Calculated properties

crystal, system, functional, remark, result
4H-SiC, "pair made of P at the Si position and interstitial C (P_{Si}–Cᵢ), 4H polytype, charge +1, Cs symmetry, local vibrational mode: the highest of 4, mainly a stretch of C-C", DFT (r2SCAN), the ground state's spin is unsure, "¹²C→¹³C isotope shift of the harmonic frequency for the defect's C atom -26.4 cm^-1; Δω_harm (¹²C→¹³C, one C at 1.36 Å from defect C) -30.4 cm^-1"
alpha-quartz SiO₂, "pair made of C at the Si position and S at the O position (C_{Si}–S_{O}), charge +1, C1 symmetry, local vibrational mode: the highest of 2, mainly a stretch of O-C", DFT (r2SCAN), "its lab check passed, but had no case like this", ¹²C→¹³C isotope shift of the harmonic frequency for the defect's C atom -38.5 cm^-1; change in harmonic vibrational frequency on ¹⁸O labelling of one ¹⁶O lying 1.28 Å from the C of the defect -17.0 cm^-1